Calculated properties

When Al₄CuIrBa₂ (Amm2) is calculated with DFT-r2SCAN, the longest Ir–X distance (X = first-shell neighbor) is 2.542 angstrom.